thortveitite-type zinc diphosphate; DFT-r2SCAN; theoretical density 4.28 g/cc; energy above the convex hull of competing phases 7 meV atom⁻¹; cohesive energy 4.87 eV/atom; vs measured: Zn2P2O7 (α, C2/c): density 4.1 g/cm³ (directly measured density)
RhF3 (R-3c), temperature: 300; DFT-r2SCAN; phonon thermal conductivity κph in the direction where it is highest, from the Boltzmann equation with r2SCAN at 300 K 34.98 W m-1 K-1; lattice thermal conductivity along the least conductive direction at 300 K (r2SCAN) 22.04 W m-1 K-1; r2SCAN anisotropy ratio (max/min) of the lattice thermal conductivity κL at 300 K 1.6; isotopically pure average lattice thermal conductivity at 300 K (r2SCAN, BTE) 26.35 W m-1 K-1; mean phonon Γ/ω (r2SCAN, 300 K) 1.7 %; off-diagonal fraction κOD/κL at 300 K (BTE, r2SCAN) 2 %
Ba2ZnBr6 (R-3); DFT-r2SCAN; calculated Eg (direct) 4.11 eV
VRuAs (F-43m); r2SCAN, harmonic; min ω_opt(Γ) (r2SCAN, < 0 if imaginary) 217 cm^-1; r2SCAN wavenumber of the highest optical mode at Γ excluding the non-analytical term 259 cm^-1; r2SCAN frequency of the softest cell-doubling mode (imaginary shown as negative) 113 cm^-1; frequency of the leading phonon instability in r²SCAN (negative, 0 if no mode is unstable) 0 cm^-1; highest r2SCAN phonon frequency 337 cm^-1; average phonon frequency ⟨ω⟩ calculated with r2SCAN 214 cm^-1